Simulation summary

formula	space group	method	remark	result
Ti3ReCo2	P4/mmm	r²SCAN	-	DOS near EF (about ±0.2 eV) 0.686 states/eV per atom
ordered Mg0.5Cd0.5O	Pmmn	MACE-MPA-0 (machine-learned potential)	without LO-TO splitting	highest optical phonon frequency at Γ 483 1/cm
Au4Ta	I4/m	r²SCAN	-	atomic volume 17.3 Å3/atom
KYSTe	R3m	PBEsol	-	atomic volume 29.7 Å3/atom